Simulation summary

formula	system	functional	remark	result
Al on Si's site with added H near the interface of nitrided SiO2 on the polar faces of 4H-SiC	interface 1, nitrided SiO₂ against the Si face ((0001)) of 4H-SiC, 0.5 Å into the 4H-SiC	HSE06	one site in one model	net magnetic moment (spin only) in charge state -2 0.00 μ_B
missing O atom with N added, near the boundary of amorphous SiO₂ on amorphous InGaZnO₄	d_int = 2.2 Å (in a-InGaZnO₄, from interface #1)	HSE06	one site in one model; the passivant doesn't stay bonded at the defect	net magnetic moment (spin only) in charge state +5 0.00 μ_B; distance from the N atom to its nearest bonded neighbor, O, in the +5 charge state 1.166 angstrom; IAO charge of the N atom, charge state +5 0.36 e